First-principles data

When Au₄Ti (C2/m) is calculated with WC, the N(E) within ~0.2 eV of EF is 0.476 states/eV per atom.

We ran PET-OMAD-S (machine-learned potential) on Al₂Ge₂InPtSr₃ (Amm2) and found that its volume per atom is 22.9 Å³/atom.

We ran HSE06 hybrid DFT on Cu₂Ni₂Sn₃ (Amm2) and found that its Debye temperature from elastic wave velocities is 279.6 K.

When CoPt7 (Fm-3m) (spins alternating (001) planes) is calculated with TM, the computed band gap is 0.00 eV.

When BaMoPO6 (P312) is calculated with HSE06 hybrid DFT, the magnetization M is 0.11 μB/atom.

When ordered SnS₀.₄Se₁.₆ (C2/m) is calculated with r2SCAN+rVV10, the lattice constant a is 14.07 Å, the length of lattice vector b is 3.797 Å, the unit-cell edge length c is 14.50 Å, the theoretical density is 5.532 g/cc, the mean nearest-neighbour (NN) spacing is 2.660 Å and the angle β between the conventional lattice vectors a and c is 92.80 °.

When AgCu₂O₄P (I4̄2m) is calculated with DFT (PBEsol), the N(E) within ~0.2 eV of EF is 0.799 states/eV per atom.

We ran HSE12s on CoNiPtTa (F4̄3m) (remark: doubtful: the cell is unstable against strain in DFT) and found that its stiffness matrix element C11 is 61.70 GPa, its stiffness matrix element C12 is 231.8 GPa and its stiffness matrix element C44 is 127.2 GPa.

When LaNbO₆Zr (P3̄1c) (in the unit cell of LaTiNbO₆) is calculated with DFT (PBEsol), the Debye temperature from elastic wave velocities is 419.9 K.

We ran r2SCAN meta-GGA on Zn3Ga2Se6 (R3) and found that its effective mass of electrons is 0.18 m₀.

When Co₄LaSi (Cmmm) is calculated with MACE-MPA-0 (machine-learned potential), the B0 is 128 GPa.

We ran r2SCAN+D3(BJ)-ATM on C₂H₆N₄Se₂ (P2₁/c) and found that its volume per atom is 11.4 Å³/atom.

We ran WC on C₃PV₆ (R3) (remark: doubtful: it includes the strain energy of another functional's geometry) and found that its formation energy per atom is -0.50 eV atom⁻¹.

When Ti4NiAg (P4/mmm) (-1% biaxial strain in the (110) plane) is calculated with DFT-LDA, the computed band gap is 0.00 eV.

When S₅Ti₃ (C2/c) is calculated with MACE-MPA-0 (machine-learned potential), the lowest q = 0 optical phonon frequency ν_opt (minus sign if imaginary) is 91.81 cm^-1.

When Ti5VC2 (Pm) is calculated with r2SCAN meta-GGA (remark: doubtful: it includes the strain energy of another functional's geometry), the formation energy per atom is -0.49 eV atom⁻¹.